First-principles data

We ran DFT-r2SCAN on an ordered alloy with P on 1 of 4 As sites in GaAs in F-43m (neutral Ga4As3P cell of symmetry P-43m, in shear on (111) along [11-2], other stresses relaxed) and found that its distance between the Ga-As neighbours that the load stretches most (at 38.5% shear strain) is 2.564 Å, its distance between the Ga-As neighbours that the load stretches most (at 42% shear strain) is 2.580 Å, its distance between the Ga-As neighbours that the load stretches most (at 45.5% shear strain) is 2.597 Å and its distance between the Ga-As neighbours that the load stretches most (at 49% shear strain) is 2.601 Å.